- Ni$_{2}$Si$_{2}$TaTi in Amm2: HSEsol density of states within about 0.4 eV of the Fermi level 0.431 states/eV per atom
- HfInNTi in P-3m1: HSE06 density of states within about 0.4 eV of the Fermi level 0.330 states/eV per atom
- MgRh$_{6}$W in P4/mmm, substitutional Al impurity at the Mg site, substituted fraction x = 1/4: PBEsol density of states within about 0.4 eV of the Fermi level 0.817 states/eV per atom
- AlPt$_{3}$Si$_{4}$Y$_{2}$ in P-4m2, neutral Pt-on-Y antisite, 30-site supercell: HSE06 density of states within about 0.4 eV of the Fermi level 0.253 states/eV per atom